Simulation summary

When Dy2MgGe2 [P4/mbm] is calculated with r2SCAN meta-GGA, the ⟨q_Bader⟩(Dy) is 1.39 e, the ⟨q_Bader⟩(Mg) is 1.01 e and the ⟨q_Bader⟩(Ge) is -1.89 e. We ran r2SCAN+rVV10 on Nb3SBr3Cl4 [P3m1] and found that its in-plane (ab) electron effective mass is 6.9 m0 and its electron effective mass along the c axis is 1.5 m0. We ran r2SCAN meta-GGA on GaRhTaO6 [P42nm] and found that its ⟨q_Bader⟩(Ga) is 2.05 e, its ⟨q_Bader⟩(Rh) is 1.70 e, its ⟨q_Bader⟩(Ta) is 3.05 e and its ⟨q_Bader⟩(O) is -1.13 e. We ran r2SCAN + SOC on Rb2USe3S [Immm] and found that its spin-splitting energy ΔE (VB) is 0.00 meV, its linear spin-splitting coefficient for holes is 0.00 eV Å, its conduction-band spin splitting Δc is 0.00 meV and its conduction-band spin-splitting coefficient α is 0.00 eV Å. When magnesium gallium sulfide [R-3m] is calculated with r2SCAN+rVV10, the electron effective mass m* is 0.24 m0. When Li3Y2NpSe6 [C2/m] is calculated with r2SCAN meta-GGA, the net spin moment is 0.33 μ_B/atom. When Na2LiMgH5 [Cmc21] is calculated with r2SCAN meta-GGA, the ΔEf is -0.28 eV atom⁻¹. We ran r2SCAN meta-GGA on CrFe2As6 [P2/m] and found that its closest Fe–As contact distance is 2.36 angstrom and its closest Cr–As contact distance is 2.48 angstrom.